{"compound": "initially bare Ir(100), after adsorbing 20.4 O per nm²", "system": "1.18 nm² cell", "method": "r2SCAN+rVV10", "remark": "a rebuilt layer, which a real surface needn't reach; from a provisional projection; r2SCAN+rVV10's magnetism here may be an artefact; this coverage is unstable against its neighbours, or a lower structure was missed", "mean O-Ir ICOHP (added O bonded to 2 Ir) [eV]": -5.10, "mean O-Ir bond order ICOBI (added O bonded to 2 Ir)": 0.65}